Computed values

SevenNet-0 (machine-learned potential) run on YSc2In2N5 [Cm] finished: ΔH_f = -1.01 eV per atom